According to HSE06, AsLa5P4 in #71 (remark: doubtful: the gap is so narrow that the bands may be crossed or inverted) has a calculated bandgap energy of 0.08 eV.

At the HSE06 level, Ca3Ta2O8 in C2/m shows a calculated bandgap energy of 5.65 eV.

At the HSE12s level, Ga3InS2Te2 in #156 (strained +3.38% in shear between [1-100] and [11-20]) shows a calculated bandgap energy of 0.49 eV.

According to optB88-vdW, AlTiW in #63 has a calculated bandgap energy of 0.00 eV.

At the HSE12s level, As2Be2KLi in #164 shows a calculated bandgap energy of 1.96 eV.

At the HSE06 level, Au in I4/mmm shows a calculated bandgap energy of 0.00 eV. In the lab, Au (phase not stated) shows a band gap of 0 eV (a metal, no gap).

According to GW (G₀W₀@r2SCAN), CaMg2Se3 in #71 has a calculated bandgap energy of 3.69 eV.

According to PBEsol, Ba2F2OSe2V2 in #139 (under uniaxial strain of +0.75% in the [100] direction) (remark: not the ground state) has a calculated bandgap energy of 0.00 eV.

At the HISS+SOC level, HfZr4Ga in P4/mmm shows a calculated bandgap energy of 0.00 eV.

At the HSE06 level, Ti3MoSi2 in Fmm2 (+1% uniaxial strain along [010]) shows a calculated bandgap energy of 0.00 eV.

At the r2SCAN+SOC level, W2AlGaS8 in Cm (+4.5% shear strain between [010] and [100]) (remark: doubtful: the gap is so narrow that the bands may be crossed or inverted) shows a calculated bandgap energy of 0.11 eV.

According to HSE06, YGa4ScN6 in P3m1 has a calculated bandgap energy of 3.05 eV.

According to HLE17, Pb5STe4 in #160 has a calculated bandgap energy of 1.29 eV.

According to HISS, Na2Ni3 in C2/m has a calculated bandgap energy of 0.00 eV.

According to r2SCAN, Rb2LiIrCl6 in I4/m (remark: doubtful) has a calculated bandgap energy of 1.81 eV.

At the HSE06 level, Co2MoSi3 in #115 (remark: doubtful) shows a calculated bandgap energy of 0.30 eV.

At the mBEEF level, SrPtCu in P-6m2 shows a calculated bandgap energy of 0.00 eV.

At the MGGAC level, stannite-type copper cobalt tin sulfide (remark: not the ground state) shows a calculated bandgap energy of 0.55 eV.

According to PBEsol+D3(BJ), AsGa2In2P2Sb in #3 (at a pressure of 1.5 GPa) has a calculated bandgap energy of 0.00 eV.

According to LDA, At2Cs2I2Pb in #139 (at a pressure of 1.5 GPa) has a calculated bandgap energy of 1.27 eV.

According to HSEsol, Hf4InSnN2 in P-6m2 has a calculated bandgap energy of 0.00 eV.

At the HSE06 level, Ba2CdCu in #160 (fixed Ba2AgCu cell) shows a calculated bandgap energy of 0.00 eV.

At the LDA level, K6O2S in #162 shows a calculated bandgap energy of 0.89 eV.

At the HSE03 level, Ta3Mn in Cmmm shows a calculated bandgap energy of 0.00 eV.